Calculated properties

[DFT-PBEsol] YGa6 in P4/nbm, r2SCAN-relaxed structure: average carrier speed at the Fermi level = 10.3 ×10⁵ m/s
[LAK] LuPt2Si2 in I4/mmm, r2SCAN-relaxed structure: average carrier speed at the Fermi level = 6.16 ×10⁵ m/s
[DFT-HSE06] CuAu-type NbIr, r2SCAN-relaxed structure (remark: the lattice has imaginary phonons at 295 K in one or more functionals): average carrier speed at the Fermi level = 8.44 ×10⁵ m/s
[r²SCAN + spin-orbit coupling] Ni2Ga in P63/mmc, r2SCAN-relaxed structure (remark: the lattice has imaginary phonons at 295 K in one or more functionals): average carrier speed at the Fermi level = 4.98 ×10⁵ m/s
[LAK] hexagonal Ti5Si3, r2SCAN-relaxed structure: average carrier speed at the Fermi level = 2.97 ×10⁵ m/s
[DFT-PBEsol] HfMo2 in P63/mmc, r2SCAN-relaxed structure: average carrier speed at the Fermi level = 4.71 ×10⁵ m/s
[DFT-r2SCAN] BaAuSn3 in I4mm, r2SCAN structure: average carrier speed at the Fermi level = 10.5 ×10⁵ m/s
[DFT-PBEsol] CaZnSn in P63mc, r2SCAN structure: average carrier speed at the Fermi level = 6.05 ×10⁵ m/s
[DFT-PBEsol] SrAu2Al2 in P4/nmm, r2SCAN-relaxed structure: average carrier speed at the Fermi level = 6.67 ×10⁵ m/s
[DFT-r2SCAN] CaRu2Ge2 in I4/mmm, r2SCAN-relaxed structure: average carrier speed at the Fermi level = 4.31 ×10⁵ m/s
[LAK] RbCu4S3 in P4/mmm, r2SCAN-relaxed structure: average carrier speed at the Fermi level = 2.64 ×10⁵ m/s
[DFT-HSE06] YRhGe in Pnma, structure optimized with r2SCAN, axes chosen so that c > a > b: average carrier speed at the Fermi level = 4.79 ×10⁵ m/s